{"formula": "glassy GeSe₂", "case": "reaction Se-Se + HF → Se-F + H-Se of one molecule with one Se-Se bond, at one 2.31 Å bond picked as typical, with the attacked Se bonded to 1 Se and 1 Ge, and the leaving Se to 1 Se and 1 Ge at an angle of 100° to the bond, in the product", "xc": "r2SCAN+rVV10", "remark": "a learned potential made the glass; the attacked bond doesn't fully break", "distance between the attacked and leaving Se atoms [Å]": 2.40, "distance of the molecule's fluorine atom from the attacked selenium atom [Å]": 1.87, "internuclear distance r from the transferred H to the F of the attacking molecule [Å]": 4.15, "distance of the transferred hydrogen atom from the leaving selenium atom [Å]": 1.53}